Crystal, System, Method, Remark, Result
Sr-substituted polar orthorhombic ZrO2 with Sr on 3.12% of cation sites and 1.56% of the O sites vacant to compensate it, "(111) layer, -2% biaxial strain, one quasi-random Zr31SrO63 structure, lowest polarization-inversion path found with no constraint on the path, 32 formula units", HSE06 on r2SCAN+rVV10 geometries, not checked against measurements, barrier height for polarization switching 28.6 meV per formula unit
Sr-substituted polar orthorhombic Hf0.5Zr0.5O2 with Sr on 3.12% of cation sites and 1.56% of the O sites vacant to compensate it, "fully relaxed, one Zr16Hf15SrO63 SQS, uniform shift-across (SA) switching path through Pbcm, O passing through the cation planes", LDA, not checked against measurements, "barrier height for polarization switching 145.0 meV per formula unit; ΔE between final and initial polarization states, E_final − E_initial, with dopants kept on their original sites 0.5 meV per formula unit; spontaneous polarization Ps (half the switched charge along c) 65.0 μC/cm2"
"polar orthorhombic (Pca21) HfO2 with Y on 6.25% of the cation sites and compensating vacancies on 1.56% of the O sites, with the dopants filling adjacent cation planes in turn, normal to the polar phase's b axis", "stress-free, Hf30Y2O63 cell, uniform polarization reversal through the tetragonal structure", r2SCAN, not checked against measurements, "barrier height for polarization switching 63.8 meV per formula unit; ΔE between final and initial polarization states, E_final − E_initial, with dopants kept on their original sites 7.4 meV per formula unit"
wurtzite GaN containing 8.33 at.% lutetium relative to total cations, "(0001) layer, -1% biaxial strain, one quasi-random Ga44Lu4N48 structure, lowest polarization-inversion path found with no constraint on the path, 48 formula units", HSE06 on r2SCAN+rVV10 geometries, not checked against measurements, barrier height for polarization switching 101.9 meV per formula unit
"wz-GaN:Mg,Ti with 16.7% Mg and 16.7% Ti as percentages of all cation sites", "fully relaxed, one Ga32Mg8Ti8N48 SQS, uniform switching through the layered hexagonal (P6_3/mmc) structure", PBEsol, not checked against measurements, "barrier height for polarization switching 231.7 meV per formula unit; ΔE between final and initial polarization states, E_final − E_initial, with dopants kept on their original sites 0.8 meV per formula unit; spontaneous polarization Ps (half the switched charge along c) 127.0 μC/cm2"
polar orthorhombic (Pca21) Hf0.5Zr0.5O2 with Sb on 18.8% of the cation sites and compensating vacancies on 4.69% of the O sites, "stress-free, one quasi-random Hf13Zr13Sb6O61 cell, lowest unconstrained path found for polarization reversal in 32 formula units", r2SCAN+rVV10, not checked against measurements, barrier height for polarization switching 74.3 meV per formula unit
wurtzite GaN containing 16.7 at.% scandium relative to total cations, "ε = +2% (biaxial), (0001) film, Ga40Sc8N48 SQS supercell, collective wurtzite-to-wurtzite inversion via the layered-hexagonal geometry", r2SCAN+rVV10, not checked against measurements, "barrier height for polarization switching 346.0 meV per formula unit; ΔE between final and initial polarization states, E_final − E_initial, with dopants kept on their original sites 0.1 meV per formula unit"
polar orthorhombic (Pca21) Hf0.5Zr0.5O2 with Al on 6.25% of the cation sites and compensating vacancies on 1.56% of the O sites, "(001) film at -3% biaxial strain, one quasi-random Hf15Zr15Al2O63 cell, uniform polarization reversal with oxygen crossing the cation planes, through Pbcm", r2SCAN, not checked against measurements, "barrier height for polarization switching 111.9 meV per formula unit; ΔE between final and initial polarization states, E_final − E_initial, with dopants kept on their original sites 14.9 meV per formula unit; spontaneous polarization Ps (half the switched charge along c) 70.8 μC/cm2"
polar orthorhombic (Pca21) HfO2, "(111) film at -2% biaxial strain, uniform polarization reversal with oxygen crossing the cation planes, through Pbcm", HSE06 on r2SCAN+rVV10 geometries, not checked against measurements, barrier height for polarization switching 179.3 meV per formula unit
"Ge-substituted Pca2₁ ZrO2, 6.25% of cation sites", "film orientation (001), biaxial strain -1%, one Zr30Ge2O64 SQS, switching path: uniform, via tetragonal", HSE06 on r2SCAN+rVV10 geometries, not checked against measurements, barrier height for polarization switching 21.4 meV per formula unit
polar orthorhombic ZrO2 (space group Pca2₁), "(111) film biaxially strained by -3%, P reversal in 32 f.u., lowest path found, path unconstrained", r2SCAN+rVV10, not checked against measurements; the path passes a structure below both polar states, barrier height for polarization switching 15.6 meV per formula unit
wurtzite GaN with Er on 25% of the cation sites, "stress-free, one quasi-random Ga36Er12N48 cell, uniform polarization reversal through the layered hexagonal structure", r2SCAN, not checked against measurements, "barrier height for polarization switching 317.0 meV per formula unit; ΔE between final and initial polarization states, E_final − E_initial, with dopants kept on their original sites 8.4 meV per formula unit; spontaneous polarization Ps (half the switched charge along c) 114.6 μC/cm2"
wurtzite ZnO with Mg on 66.7% of the cation sites, "(0001) film at -2% biaxial strain, one quasi-random Mg32Zn16O48 cell, uniform polarization reversal through the layered hexagonal structure", r2SCAN+rVV10, not checked against measurements, "barrier height for polarization switching 270.7 meV per formula unit; ΔE between final and initial polarization states, E_final − E_initial, with dopants kept on their original sites -0.2 meV per formula unit"
wurtzite ZnO with Sr on 25% of the cation sites, "stress-free, one quasi-random Zn36Sr12O48 cell, lowest unconstrained path found for polarization reversal in 48 formula units", r2SCAN+rVV10, not checked against measurements, barrier height for polarization switching 37.7 meV per formula unit
"cation–anion codoped Pca2₁ HfO2 (Y on 12.5% of cation sites, F on 6.25% of anion sites)", "fully relaxed, one Hf28Y4O60F4 SQS, uniform shift-across (SA) switching path through Pbcm, O passing through the cation planes", HSE06 on r2SCAN+rVV10 geometries, not checked against measurements, barrier height for polarization switching 179.5 meV per formula unit
"cation–anion codoped Pca2₁ Hf0.5Zr0.5O2 (V on 6.25% of cation sites, N on 3.12% of anion sites)", "fully relaxed, one Hf15Zr15V2O62N2 SQS, uniform shift-across (SA) switching path through Pbcm, O passing through the cation planes", HSE06 on r2SCAN+rVV10 geometries, not checked against measurements, barrier height for polarization switching 169.0 meV per formula unit
Ga-substituted polar orthorhombic Hf0.5Zr0.5O2 with Ga on 6.25% of cation sites and 1.56% of the O sites vacant to compensate it, "(001) layer, -3% biaxial strain, one quasi-random Hf15Zr15Ga2O63 structure, lowest polarization-inversion path found with no constraint on the path, 32 formula units", r2SCAN, not checked against measurements; the path passes a structure below both polar states, barrier height for polarization switching 28.9 meV per formula unit
Nd-substituted polar orthorhombic ZrO2 with Nd on 6.25% of cation sites and 1.56% of the O sites vacant to compensate it, "fully relaxed, one Zr30Nd2O63 SQS, uniform shift-across (SA) switching path through Pbcm, O passing through the cation planes", r2SCAN+rVV10, not checked against measurements, "barrier height for polarization switching 125.1 meV per formula unit; ΔE between final and initial polarization states, E_final − E_initial, with dopants kept on their original sites 4.3 meV per formula unit; spontaneous polarization Ps (half the switched charge along c) 65.7 μC/cm2"
"Ce-substituted Pca2₁ ZrO2, 3.12% of cation sites", "no applied stress, one quasirandom Zr31CeO64 supercell, single-domain homogeneous reversal by way of the T phase (P4_2/nmc)", LDA, not checked against measurements, "barrier height for polarization switching 32.4 meV per formula unit; ΔE between final and initial polarization states, E_final − E_initial, with dopants kept on their original sites -0.1 meV per formula unit; spontaneous polarization Ps (half the switched charge along c) 54.9 μC/cm2"
Mg-substituted polar orthorhombic ZrO2 with Mg on 3.12% of cation sites and 1.56% of the O sites vacant to compensate it, "Zr31MgO63 SQS (one configuration), (001) film strained biaxially by +2%, collective polarization reversal with role reversal of polar and spacer layers", r2SCAN, not checked against measurements, "barrier height for polarization switching 13.3 meV per formula unit; ΔE between final and initial polarization states, E_final − E_initial, with dopants kept on their original sites 11.8 meV per formula unit; spontaneous polarization Ps (half the switched charge along c) 38.4 μC/cm2"
Al-substituted polar orthorhombic HfO2 with Al on 6.25% of cation sites and 1.56% of the O sites vacant to compensate it, "(001) layer, -3% biaxial strain, one quasi-random Hf30Al2O63 structure, lowest polarization-inversion path found with no constraint on the path, 32 formula units", PBEsol, not checked against measurements; the path passes a structure below both polar states, barrier height for polarization switching 34.2 meV per formula unit
Ca-substituted polar orthorhombic HfO2 with Ca on 3.12% of cation sites and 1.56% of the O sites vacant to compensate it, "film orientation (111), biaxial strain -3%, one Hf31CaO63 SQS, switching path: uniform, via tetragonal", r2SCAN+rVV10, "not checked against measurements; the tetragonal structure is no minimum here, so the path may pass by others", "barrier height for polarization switching 47.3 meV per formula unit; ΔE between final and initial polarization states, E_final − E_initial, with dopants kept on their original sites 27.7 meV per formula unit; spontaneous polarization Ps (half the switched charge along c) 54.2 μC/cm2; projection of the spontaneous electric polarisation onto the film normal 32.7 μC/cm2"
wurtzite Ga0.75Sc0.25N containing 2.08 at.% yttrium relative to total cations, "fully relaxed, one Ga35Sc12YN48 SQS, uniform switching through the layered hexagonal (P6_3/mmc) structure", LDA, not checked against measurements, "barrier height for polarization switching 240.7 meV per formula unit; ΔE between final and initial polarization states, E_final − E_initial, with dopants kept on their original sites 4.3 meV per formula unit"
In-substituted polar orthorhombic Hf0.5Zr0.5O2 with In on 12.5% of cation sites and 3.12% of the O sites vacant to compensate it, "zero stress, one Hf14Zr14In4O62 SQS supercell, best unconstrained minimum-energy path found for switching 32 f.u.", r2SCAN, not checked against measurements, barrier height for polarization switching 25.4 meV per formula unit